First-principles data

Formula  Space group  Case  Functional  Remark  Result  lab value
Cd2HgSTe2  Imm2, #44  -  HSE06@PBE  -  calculated bandgap energy 0.79 eV  -
GaAl3As3Bi  R3m, #160  neutral gallium vacancy (VGa), supercell of 32 atoms  WC  doubtful: the moment doesn't fit the electron count, so bands are partly filled on this k-mesh  net spin magnetic moment per cell 0.764 Bohr magnetons; maximum local spin moment 0.141 Bohr magnetons  -
TiPtSi2  -  (010)-oriented film, about 9 Å thick, orientation given in the ordered crystal's axes, with germanium in place of the outermost silicon  DFT-PBEsol  -  electron work function 4.63 eV  -
γ-Mg2SiO4  -  neutral oxygen vacancy (VO), supercell of 56 atoms  HSE06+D4  -  calculated largest spacing between adjacent energy levels near the Fermi level 4.173 eV; calculated HOMO-LUMO gap 4.173 eV  undoped Mg2SiO4 (forsterite, olivine, Pnma): band gap = 8.8 eV (approximate)